At the r²SCAN+rVV10 fit to orders, mean field level, KMnAs (space group P4/nmm) (transition: Néel) shows a mean-field Néel temperature by the fit to orders of 1254 K.